Calculated properties

Formula  Space group  Theory  Result
Sr6Mn2RuO12  C2/m, No. 12  r2SCAN+U  avg. Bader vol. (Sr) 16.2 Å3; avg. Bader vol. (Mn) 6.9 Å3; avg. Bader vol. (Ru) 9.4 Å3; avg. Bader vol. (O) 13.4 Å3
GaGeAt  Cmcm  r2SCAN+rVV10  avg. Bader vol. (Ga) 19.8 Å3; avg. Bader vol. (Ge) 25.2 Å3; avg. Bader vol. (At) 48.3 Å3
NaScW2O8  P2/c  r2SCAN  avg. Bader vol. (Na) 8.1 Å3; avg. Bader vol. (Sc) 8.5 Å3; avg. Bader vol. (W) 9.0 Å3; avg. Bader vol. (O) 13.8 Å3
Ca7Al13  P-3m1  r2SCAN  avg. Bader vol. (Ca) 15.1 Å3; avg. Bader vol. (Al) 25.9 Å3